DFT results

When MnV4Se8 (F-43m) is calculated with r2SCAN and HSE06, the elastic constant C11 is 94.0 GPa, the elastic constant C12 is 45.3 GPa and the elastic constant C44 is 36.9 GPa.
When Ca2Si5N8 (Cc) is calculated with r²SCAN, the elastic constant C46 is -6.0 GPa.
We ran r2SCAN+U and HSE06 on Mg2MnWO6 (R3) and found that its elastic constant C11 is 267 GPa, its elastic constant C12 is 116 GPa, its elastic constant C13 is 82.3 GPa, its elastic constant C33 is 243 GPa, its elastic constant C44 is 58.8 GPa and its elastic constant C14 is 17.0 GPa.
When Na2Zn2Si2O7 (Ama2) is calculated with r²SCAN, the elastic constant C44 is 37.0 GPa, the elastic constant C55 is 38.3 GPa and the elastic constant C66 is 32.3 GPa.
We ran r2SCAN+rVV10 and r2SCAN on Ag2GaAlTe4 (I-4) and found that its elastic constant C11 is 65.7 GPa, its elastic constant C12 is 41.5 GPa, its elastic constant C13 is 43.1 GPa, its elastic constant C33 is 61.0 GPa, its elastic constant C44 is 23.1 GPa and its elastic constant C66 is 23.8 GPa.
When BiS2 (bismuth disulfide) (P21) is calculated with r2SCAN+rVV10 and r2SCAN, the elastic constant C44 is 24.0 GPa, the elastic constant C55 is 27.8 GPa, the elastic constant C66 is 10.5 GPa, the elastic constant C15 is -0.1 GPa, the elastic constant C25 is 0.0 GPa and the elastic constant C35 is 0.1 GPa.
When CuAlBr4 (copper(I) tetrabromoaluminate) (P-42c) is calculated with r2SCAN+rVV10 and r2SCAN, the elastic constant C11 is 25.4 GPa, the elastic constant C12 is 9.5 GPa, the elastic constant C13 is 17.2 GPa, the elastic constant C33 is 31.9 GPa, the elastic constant C44 is 15.9 GPa and the elastic constant C66 is 8.9 GPa.
When Na3P3O6N3H3·H2O (C2) is calculated with r²SCAN, the elastic constant C46 is -1.4 GPa.
When ZrAsO4 (Cm) is calculated with r²SCAN, the elastic constant C11 is 131 GPa, the elastic constant C12 is 40.6 GPa, the elastic constant C13 is 33.6 GPa, the elastic constant C22 is 229 GPa, the elastic constant C23 is 40.5 GPa and the elastic constant C33 is 116 GPa.
When MgCr2Ge4O12 (C2) is calculated with r2SCAN+U and HSE06, the elastic constant C44 is 56.4 GPa, the elastic constant C55 is 79.8 GPa, the elastic constant C66 is 88.9 GPa, the elastic constant C15 is 21.3 GPa, the elastic constant C25 is -15.5 GPa and the elastic constant C35 is 0.3 GPa.
We ran r2SCAN+rVV10 and r2SCAN on AgCd2GaSe2S2 (Cm) and found that its elastic constant C44 is 16.3 GPa, its elastic constant C55 is 17.6 GPa, its elastic constant C66 is 11.5 GPa, its elastic constant C15 is 9.9 GPa, its elastic constant C25 is -2.8 GPa and its elastic constant C35 is -1.9 GPa.
We ran r2SCAN+U and HSE06 on MnTi3V2(PO4)6 (R3) and found that its elastic constant C11 is 223 GPa, its elastic constant C12 is 103 GPa, its elastic constant C13 is 86.8 GPa, its elastic constant C33 is 177 GPa, its elastic constant C44 is 64.9 GPa and its elastic constant C14 is -0.5 GPa.
When Hf2TiNi4Sb4 (I-42m) is calculated with r²SCAN, the elastic constant C11 is 222 GPa, the elastic constant C12 is 74.5 GPa, the elastic constant C13 is 72.0 GPa, the elastic constant C33 is 224 GPa, the elastic constant C44 is 66.8 GPa and the elastic constant C66 is 72.7 GPa.
We ran r2SCAN+U and HSE06 on V3O5F (Pmn21) and found that its elastic constant C11 is 363 GPa, its elastic constant C12 is 146 GPa, its elastic constant C13 is 147 GPa, its elastic constant C22 is 242 GPa, its elastic constant C23 is 145 GPa and its elastic constant C33 is 249 GPa.
When Tl2ZnI4 (P21) is calculated with r2SCAN+rVV10 and r2SCAN, the elastic constant C46 is -0.6 GPa.
We ran r²SCAN on WO2(TeO3) (Cc) and found that its elastic constant C11 is 59.5 GPa, its elastic constant C12 is 22.9 GPa, its elastic constant C13 is 50.7 GPa, its elastic constant C22 is 112 GPa, its elastic constant C23 is 11.3 GPa and its elastic constant C33 is 154 GPa.
When BaS3O9 (P21) is calculated with r²SCAN, the elastic constant C11 is 46.5 GPa, the elastic constant C12 is 16.5 GPa, the elastic constant C13 is 23.0 GPa, the elastic constant C22 is 48.4 GPa, the elastic constant C23 is 16.5 GPa and the elastic constant C33 is 39.5 GPa.
We ran r²SCAN on Ag2ScInS4 (I-4) and found that its elastic constant C16 is -0.2 GPa.
When Cu2CdSiSe3S (Cm) is calculated with r²SCAN, the elastic constant C44 is 36.2 GPa, the elastic constant C55 is 37.4 GPa, the elastic constant C66 is 17.2 GPa, the elastic constant C15 is -0.5 GPa, the elastic constant C25 is 0.0 GPa and the elastic constant C35 is -1.0 GPa.
When AgMg2AlSe4 (I-42m) is calculated with r2SCAN+rVV10 and r2SCAN, the elastic constant C11 is 71.4 GPa, the elastic constant C12 is 49.2 GPa, the elastic constant C13 is 48.9 GPa, the elastic constant C33 is 65.0 GPa, the elastic constant C44 is 24.3 GPa and the elastic constant C66 is 25.3 GPa.
When Ag2HgSiTe3Se (Cm) is calculated with r2SCAN+rVV10 and r2SCAN, the elastic constant C44 is 17.4 GPa, the elastic constant C55 is 19.6 GPa, the elastic constant C66 is 8.7 GPa, the elastic constant C15 is -0.5 GPa, the elastic constant C25 is 1.6 GPa and the elastic constant C35 is -0.1 GPa.
We ran r²SCAN on ordered AgGa0.5Al0.5O2 (I-4) and found that its elastic constant C11 is 157 GPa, its elastic constant C12 is 121 GPa, its elastic constant C13 is 107 GPa, its elastic constant C33 is 126 GPa, its elastic constant C44 is 16.7 GPa and its elastic constant C66 is 39.7 GPa.
We ran r²SCAN on Ag3PdF7 (Cm) and found that its elastic constant C44 is 12.8 GPa, its elastic constant C55 is 19.3 GPa, its elastic constant C66 is 16.1 GPa, its elastic constant C15 is 15.4 GPa, its elastic constant C25 is -4.8 GPa and its elastic constant C35 is 4.1 GPa.
We ran r²SCAN on Ag2PbGeS4 (Ama2) and found that its elastic constant C11 is 78.6 GPa, its elastic constant C12 is 23.4 GPa, its elastic constant C13 is 26.8 GPa, its elastic constant C22 is 55.2 GPa, its elastic constant C23 is 23.1 GPa and its elastic constant C33 is 36.8 GPa.
We ran r²SCAN on ordered RuAs1.5P0.5 (Pm) and found that its elastic constant C44 is 83.5 GPa, its elastic constant C55 is 154 GPa, its elastic constant C66 is 156 GPa, its elastic constant C15 is -2.6 GPa, its elastic constant C25 is -1.5 GPa and its elastic constant C35 is -5.7 GPa.
When CsNa2Be6(BO3)5 (C2) is calculated with r²SCAN, the elastic constant C44 is 68.4 GPa, the elastic constant C55 is 61.3 GPa, the elastic constant C66 is 17.8 GPa, the elastic constant C15 is -14.4 GPa, the elastic constant C25 is 8.0 GPa and the elastic constant C35 is 37.5 GPa.
We ran r2SCAN+U and HSE06 on VOF (P21) and found that its elastic constant C11 is 204 GPa, its elastic constant C12 is 145 GPa, its elastic constant C13 is 127 GPa, its elastic constant C22 is 209 GPa, its elastic constant C23 is 129 GPa and its elastic constant C33 is 330 GPa.
We ran r²SCAN on CaGe(SO4)3 (R3c) and found that its elastic constant C11 is 111 GPa, its elastic constant C12 is 38.4 GPa, its elastic constant C13 is 63.5 GPa, its elastic constant C33 is 90.4 GPa, its elastic constant C44 is 52.6 GPa and its elastic constant C14 is -16.7 GPa.
When AgInGeSe4 (I-4) is calculated with r2SCAN+rVV10 and r2SCAN, the elastic constant C11 is 52.2 GPa, the elastic constant C12 is 28.7 GPa, the elastic constant C13 is 30.5 GPa, the elastic constant C33 is 50.7 GPa, the elastic constant C44 is 24.8 GPa and the elastic constant C66 is 28.1 GPa.
We ran r2SCAN+U and HSE06 on TiV3O8 (Cc) and found that its elastic constant C11 is 278 GPa, its elastic constant C12 is 112 GPa, its elastic constant C13 is 132 GPa, its elastic constant C22 is 246 GPa, its elastic constant C23 is 120 GPa and its elastic constant C33 is 289 GPa.
When BeGeP2 (I-42d) is calculated with r²SCAN, the elastic constant C11 is 162 GPa, the elastic constant C12 is 55.7 GPa, the elastic constant C13 is 55.2 GPa, the elastic constant C33 is 166 GPa, the elastic constant C44 is 85.2 GPa and the elastic constant C66 is 85.4 GPa.
When BaCa(CO3)2 (P321) is calculated with r²SCAN, the elastic constant C11 is 127 GPa, the elastic constant C12 is 62.2 GPa, the elastic constant C13 is 39.4 GPa, the elastic constant C33 is 82.2 GPa, the elastic constant C44 is 23.5 GPa and the elastic constant C14 is -3.4 GPa.